First-principles data

compound, space group, functional, me* [m_e]
Sr2La6Cu3IrO16, C2/m, r²SCAN, 3.90
barium ruthenium tungsten oxide (Ba4Ru2WO12), R3m, r²SCAN, 3.10
thallium lanthanum bismuth selenide (Tl3La2BiSe6), C2/m, r²SCAN+rVV10, 0.26
yttrium bismuth oxide (YBiO3), C2/m, r²SCAN, 0.77